Q: What does DFT-r2SCAN give for a neutral Pd self-interstitial (Pd<sub>i</sub>) in Hf<sub>2</sub>Pd (#227) (24-site supercell, μ_Hf at the Hf-rich limit)?
A: The formation energy is 1.80 eV.

Q: What does r2SCAN+D3(BJ) give for a neutral vacancy on the Se sublattice (VSe) (next to 2 Hf and 1 Sn) in Hf<sub>2</sub>TaSn<sub>2</sub>Se<sub>10</sub> (#12) (45-atom supercell) (remark: doubtful: the cells may differ in a second way, such as a distortion that only some of them made, so their differences needn't come from the stated change)?
A: The density of states within about 0.4 eV of the Fermi level is 0.208 states/eV per atom.

Task: estimate the WC result for the (100) face of PtAu (#129) (11.2 Å thick).
Answer: work function 5.01 eV

Q: What does DFT (LDA) give for the (010) face of Sr<sub>2</sub>IrAuIn<sub>4</sub> (#38) (6.7 Å thick) (remark: doubtful: it includes the strain energy of another functional's geometry)?
A: The surface energy is 1.17 J/m².

Q: What does DFT-r2SCAN give for the (101) surface of ZrTa2Fe3 (P4/mmm) (11.6 Å film)?
A: The magnetic moment is 0.52 μB per atom.

Q: What does PET-MAD-S 1.6 (machine-learned potential) give for NaMg2InSe4 (I-42m) (remark: without LO-TO splitting)?
A: The highest zone-center phonon is 272 cm⁻¹.

Q: What does DFT-HSE06 give for InGa5Al2N8 (P-4m2)?
A: The computed widest gap near the Fermi level is 3.083 eV and the computed gap between filled and empty levels is 3.083 eV.

Task: estimate the DD-r2SCANH result for Cd<sub>2</sub>HfSnO<sub>6</sub> (#146).
Answer: computed widest gap near the Fermi level 4.493 eV and computed gap between filled and empty levels 4.493 eV

Task: estimate the optB88-vdW result for the (110) face of Hf<sub>4</sub>CN (#109) (10.7 Å thick) (remark: doubtful: it includes the strain energy of another functional's geometry).
Answer: surface energy 2.71 J/m²

Q: What does BLYP give for the (110) surface of Al2Se3 (Imm2) (14.5 Å film) (remark: doubtful: it includes the strain energy of another functional's geometry)?
A: The surface energy is 0.25 J/m².

Q: What does SG4 give for Li2SrAsH (Cmcm)?
A: The formation energy is -0.73 eV per atom.

Q: What does DFT (LDA) give for Ti2TaMo2 (R-3m)?
A: The volume is 15.6 Å³ per atom.

Task: estimate the DFT-HSE06 result for a Se-for-Br substitution (SeBr) (site 1 of 2) in Sc<sub>4</sub>BBr<sub>3</sub>Cl<sub>2</sub> (#2) (site fraction 1/9) (remark: doubtful: it includes the strain energy of another functional's geometry).
Answer: substitution energy -0.11 eV

Q: What does QSGW give for MgCdSSe (#26)?
A: The computed band gap is 3.72 eV.

Q: What does PBEsol+D3(BJ) give for B<sub>3</sub>PAsSb (#8)?
A: The hole mass (harmonic mean over directions) is 0.249 m_e.

Q: What does DFT-PBEsol give for LaYIn6 (P-6m2)?
A: The density of states within about 0.4 eV of the Fermi level is 0.404 states/eV per atom.